With DFT-r2SCAN, we obtain for Mn3Zn5 (space group Cmmm) a volume magnetization μ0M of 0.38 T and an electron spin polarisation at εF of -12 %.
With r2SCAN+U, we obtain for Hg2MnF8 (space group C2/m) a volume magnetization μ0M of 0.24 T.
Calculations on NaMn2Te4 (space group R-3m) with r2SCAN+rVV10 yield a volume magnetization μ0M of 0.45 T and an electron spin polarisation at εF of 68 %.
Calculations on LiTlPuCl6 (space group P-31c) with r2SCAN+rVV10 yield a volume magnetization μ0M of 0.18 T.
Calculations on Ba5Mg3 (space group P4/mmm) with DFT-r2SCAN yield a volume magnetization μ0M of 0.009 T and an electron spin polarisation at εF of 4 %.
Calculations on MgMnZn6 (space group Pmm2) with DFT-r2SCAN yield a volume magnetization μ0M of 0.37 T and an electron spin polarisation at εF of -28 %.
With r2SCAN+U+rVV10, we obtain for TlMoBr5 (space group P-1) a volume magnetization μ0M of 0.11 T.
Calculations on Ba2AgNi3F12 (space group C2/m) with r2SCAN+U yield a volume magnetization μ0M of 0.046 T.